Computed values

Within r2SCAN+rVV10, As2O2Te [I4/mmm, tetragonal] is found to have a ρ of 6.58 g/cm3, an energy relative to competing phases of 491 meV per atom, a cohesive energy (E_coh) of 3.24 eV/atom and a DOS(EF) of 0.11 per eV per atom.
AgMoO2(AsO4) [P212121] was studied in r²SCAN, where its ρ equals 5.05 g/cm3, its energy relative to competing phases equals 0 meV per atom and its cohesive energy (E_coh) equals 4.62 eV/atom.
Within r²SCAN, TaCrO4 [I41md, tetragonal] is found to have a ρ of 7.57 g/cm3, an energy relative to competing phases of -17 meV per atom and a cohesive energy (E_coh) of 6.64 eV/atom.
Within r²SCAN, Zr3Er4O12 [P-1, triclinic] is found to have a ρ of 7.67 g/cm3 and an energy relative to competing phases of -33 meV per atom.